DFT results

| Formula | Symmetry | System | Functional | Remark | Result |
|---|---|---|---|---|---|
| Pd<sub>3</sub>FeZn<sub>2</sub> | P4/mmm | at the lattice parameters of Pd<sub>3</sub>FeCu<sub>2</sub> | DFT-PBEsol | - | electronic DOS in a window of about ±0.2 eV centered on the Fermi energy 0.783 states/eV per atom; degree of spin polarisation around E<sub>F</sub> -63.25 %; maximum site-projected spin moment 3.059 μ_B |
| Ga<sub>3</sub>Al<sub>2</sub>Bi<sub>4</sub>Sb | P1 | - | r²SCAN+D4 | - | electronic DOS in a window of about ±0.4 eV centered on the Fermi energy 0.040 states/eV per atom; ΔE<sub>mix</sub> vs. C2 Ga<sub>3</sub>Al<sub>2</sub>Sb<sub>5</sub> and C2 Ga<sub>3</sub>Al<sub>2</sub>Bi<sub>5</sub> 4.039 meV per atom |
| Rb<sub>2</sub>CdF<sub>2</sub>Cl<sub>2</sub> | I4/mmm | at p = 1.5 GPa | DFT (r2SCAN) | - | lowest optical-branch frequency at the BZ center (negative for an imaginary mode) 57.65 1/cm; ε<sub>∞</sub> (isotropic average) 2.562; direction-averaged n(0) 1.601; birefringence (n<sub>e</sub> − n<sub>o</sub>) 0.053 |
| Ga3AlPAs3 | Amm2 | - | hybrid DFT (HSE06) | without LO-TO splitting | top zone-centre optical mode 382 1/cm |
| Ni<sub>5</sub>Si | Cmmm | - | DFT (r2SCAN) | - | average volume per atom 10.4 Å3/atom |
| TiCu2Ag | P4mm | - | DFT (r2SCAN) | - | ΔH<sub>f</sub> 0.05 eV/atom |
| B<sub>4</sub>Al<sub>2</sub>N<sub>3</sub>P<sub>3</sub> | C222 | - | DFT-PBEsol | - | lowest optical-branch frequency at the BZ center (negative for an imaginary mode) 181.3 1/cm |
| HfNbV2C4 | Pmm2 | - | DFT (r2SCAN) | - | mass per unit volume 8.382 g/cm^3; average distance from each atom to its closest neighbor 2.131 Å; cell parameter a 3.078 Å; lattice constant b 4.390 Å; unit-cell parameter c 6.177 Å; average V-site bond length (6 nearest neighbors) 2.149 Å |
| InGaY<sub>2</sub>N<sub>4</sub> | R3m | uniaxial [11-20] strain of +3.6%, laterally clamped | DFT (r2SCAN) | without LO-TO splitting | top zone-centre optical mode 641 1/cm |
| PdNi<sub>2</sub>Ge<sub>4</sub> | R-3m | +4.5% equibiaxial strain in (0001) | DFT-PBEsol | - | lowest optical-branch frequency at the BZ center (negative for an imaginary mode) 53.45 1/cm |
| CdH<sub>4</sub>O<sub>2</sub>BrCl | Cm | at the lattice parameters of MgH<sub>4</sub>O<sub>2</sub>BrCl | AM05 | - | theoretical smallest valence-to-conduction band gap at the same k-point 3.541 eV |
| VTaAl<sub>6</sub> | P4/mmm | - | PET-MAD-S 1.6 (machine-learned potential) | - | average volume per atom 15.0 Å3/atom |
| Li4TeSeS4 | C2/m | - | WC | doubtful: it includes the strain energy of another functional's geometry | ΔH<sub>f</sub> -0.73 eV/atom |
| Pt<sub>2</sub>CuAl | Pmmm | - | MS-B86bl | - | electronic DOS in a window of about ±0.2 eV centered on the Fermi energy 0.245 states/eV per atom; Fermi velocity averaged over the Fermi surface 8.347 10⁵ m/s |
| Zn<sub>3</sub>HgSe<sub>2</sub>STe | Pm | - | PET-OMat-S (machine-learned potential) | - | average volume per atom 25.9 Å3/atom |
| InGa<sub>3</sub>P<sub>3</sub>Sb | P3m1 | - | PET-MAD-S 1.6 (machine-learned potential) | - | average volume per atom 23.7 Å3/atom |